Formula	System	Theory	Remark	Mean reaction energy (from zero up to this coverage) [eV]
Ge(100)-(2×1), with one H on each dimer atom, after replacing 4.7 H per nm² by F	reaction H(surface) + 1/2 F2(g) → F(surface) + 1/2 H2(g), 1.28 nm² cell	r2SCAN+rVV10	this method missed its lab check on metals	-3.13
F-modified GaN(0001) surface (3 F per 4 top Ga) after exchanging 1.0 N per nm² for 3 F each	reaction N(surface) + 3 HF(g) → 3 F(surface) + NH3(g), surface unit cell of 1.05 nm²	HSE06//r2SCAN+rVV10	not checked against measurements; a rebuilt layer, which a real surface needn't reach; the polar slab has an unscreened field	-2.37
clean Si0.5Ge0.5(100)-p(2×2) with asymmetric dimers after uptake of 6.5 H/nm²	reaction H(g) → H(surface), surface unit cell of 1.23 nm²	RPBE//r2SCAN+rVV10	r2SCAN+rVV10 missed its lab check on metals; one random arrangement of the alloy	-2.89
Br-for-H exchanged 4H-SiC(000-1) (1.0 per nm²) starting from one H on every top C	reaction H(surface) + HBr(g) → Br(surface) + H2(g), surface unit cell of 0.98 nm²	RPBE//r2SCAN+rVV10	r2SCAN+rVV10 missed its lab check on metals; on the hexagonally stacked one of this polytype's two terraces	0.81